Simulation summary

| crystal | space group | system | functional | surface energy [J/m²] |
|---|---|---|---|---|
| TaNb4Ni4P4 (121) surface | I4/m | no spin | r²SCAN | 2.3 |